AgSbSe (Pmn21) | r2SCAN meta-GGA | energy of formation: -0.06 eV/atom